r2SCAN+rVV10 predicts that a surface Cu atom (bonded to H and 9 Cu; 0.1 Å below the adsorbate-free surface's top heavy atom; one of 2 alike) beside the adsorbed product of the step SiH3(NiPr2) → SiH3* + NiPr2* on clean Cu(111) surface (adsorbate coverage of 1.14 per nm²) (remark: the product may have lower forms) has an internuclear distance of the copper-hydrogen bond of 1.90 Å, a minimum Cu–Cu bond length of 2.42 Å and a length of the longest copper–copper bond of 2.60 Å.